Simulation summary

crystal  symmetry  system  theory  volume per atom [A^3/atom]
monoclinic Al2AuAg7Sb  Cm  -  r2SCAN  18
trigonal AlIn3P3As  P3m1  biaxially strained by -0.75% in the (0001) plane  r2SCAN  25